optPBE-vdW run on OsOF₃ in No. 63, 2D form, 1 monolayer (remark: doubtful: the average over energy may be far from the value at the Fermi level itself, and can even change the other way) finished: N(E) within ~0.2 eV of EF = 0.186 states/eV per atom
HSE06 run on Fe₂RhPd in No. 123, Pd-site Li (Li_Pd), substitution level 1/8 (remark: doubtful: it includes the strain energy of another functional's geometry) finished: ΔE_sub = 1.22 eV
HSE06 run on La₂RhSn₄ in No. 38, (010)-oriented surface, film thickness 9.2 Å finished: electron work function = 3.48 eV
HSE06 run on Nb₂VC₂ in No. 12, (001)-oriented surface, film thickness 11.0 Å finished: calculated VBM–CBM gap = 0.00 eV
HSE06 run on MoPt3 in P63/mmc finished: formation energy per atom = -0.28 eV atom⁻¹
LDA run on Hf₃Nb₂Mo₃C₄ in No. 156 (remark: doubtful: it includes the strain energy of another functional's geometry) finished: formation energy per atom = -0.24 eV atom⁻¹
rev-vdW-DF2 run on lead sesquioxide (Pb₂O₃) in No. 62, (001)-oriented surface, film thickness 11.7 Å (remark: doubtful: it includes the strain energy of another functional's geometry) finished: surface energy = 0.93 J m-2
PBEsol+D3 run on BaAl2S2Se2 in Cccm, P substituting for S, 1 in 8 (remark: doubtful: it includes the strain energy of another functional's geometry) finished: ΔE_sub = 3.14 eV
vdW-DF3-opt2 run on Ti₃Cu₄Si₂ in No. 189, (101̄0)-oriented surface, film thickness 10.5 Å finished: electron work function = 3.92 eV
r²SCAN run on WRhCo₂ in No. 38, neutral Rh-on-W antisite defect (Rh_W) (site 1 of 2), 32-atom simulation cell finished: N(E) within ~0.4 eV of EF = 0.670 states/eV per atom, spin polarization P close to the Fermi level = -5.92 %, net magnetic moment of the simulation cell (spin only) = 18.05 Bohr magnetons, maximum atom-resolved spin moment = 1.488 Bohr magnetons
r2SCAN+rVV10 run on Y₃Mn₂Ge₇ in No. 65, Ge-site Si (Si_Ge) (site 2 of 4), 14.3% Si doping finished: N(E) within ~0.4 eV of EF = 0.540 states/eV per atom
r²SCAN run on Zn5STe4 in Imm2 finished: harmonic mean of the directional hole effective masses = 0.380 m0
LDA run on cadmium(II) oxide (CdO) in No. 186, neutral O vacancy (V_O) (site 2 of 2), supercell of 32 atoms, under oxygen-rich conditions (remark: doubtful: it includes the strain energy of another functional's geometry) finished: E_f = 2.82 eV
mBEEF run on BaMgAu₂Al₂ in No. 164, (112̄0)-oriented surface, film thickness 9.0 Å (remark: doubtful: it includes the strain energy of another functional's geometry) finished: surface energy = 0.84 J m-2
HSE06+SOC run on GeSi₅N₈ in No. 82, neutral native N interstitial (Nᵢ), 28-atom simulation cell finished: calculated largest spacing between adjacent energy levels near the Fermi level = 1.966 eV, calculated highest occupied to lowest unoccupied eigenvalue gap = 1.966 eV, net magnetic moment of the simulation cell (spin only) = 1 Bohr magnetons, maximum atom-resolved spin moment = 0.386 Bohr magnetons, maximum absolute local orbital moment = 0.000 Bohr magnetons
HSE06 run on In3GaS4 in P2/m, Te substituting for S (site 1 of 4), 1 in 16 (remark: doubtful: it includes the strain energy of another functional's geometry) finished: ΔE_sub = 0.75 eV